First-principles data

[DFT-r2SCAN] Li2CeP2 [#164]: calculated E_gap = 0.9 eV
[DFT-r2SCAN] CdIn4P4Se [R3m]: NLO coefficient d_powder = 66.2 pm/V, maximum SHG coefficient d for parallel pump and harmonic polarizations = 90.9 pm/V, Miller's ratio = 0.124 pm/V
[DFT-r2SCAN] LaCu2O4 [#15], temp. 300 K: 50% quantile of the κL-weighted phonon frequency distribution for a 100 nm grain size = 79 cm^-1, 90% quantile of the κL-weighted phonon frequency distribution for a 100 nm grain size = 205 cm^-1
[DFT-r2SCAN] ScGaS3 [#62], temp. 300 K: median phonon MFP for thermal transport = 96 nm, median phonon group velocity (heat-carrying modes) = 2.5 km/s, median heat-carrier lifetime = 37 ps
[DFT-r2SCAN] AlB2-type YB2 [P6/mmm], at 300 K: median phonon MFP for thermal transport = 150 nm, median phonon group velocity (heat-carrying modes) = 4.3 km/s, median heat-carrier lifetime = 33 ps
[DFT-r2SCAN] Sr2AlSbS5 [#36] (remark: signs depend on the cell's orientation): second harmonic generation (SHG) coefficient d32 = 5.88 pm/V, second harmonic generation (SHG) coefficient d31 = 5.00 pm/V, second harmonic generation (SHG) coefficient d33 = 2.05 pm/V
[DFT-r2SCAN] wittichenite BiCu3S3: ωLO,max = 346 cm^-1
[DFT-r2SCAN] BaIn2O4 [#11], temp. 600 K: κL = 3.0 W/(m K), isotopically pure lattice thermal conductivity = 3.0 W/(m K), lattice thermal conductivity at a crystallite size of 100 nm = 2.4 W/(m K), phonon thermal diffusivity = 1.2 mm²/s, ρc_v = 2.51 MJ/(m³ K), heat-capacity-weighted anharmonic phonon linewidth as a percentage of frequency = 4.8